DFT results

Q: What does r2SCAN meta-GGA give for Ba$_4$Ga$_6$O$_{12}$S (space group I$\bar{4}$3m, No. 217) (on the lattice of Sr4Ga6O12S)?
A: The mean distance to the nearest neighbour is 1.997 Å and the mean distance from the Ba site to its 3 nearest neighbours is 2.579 Å.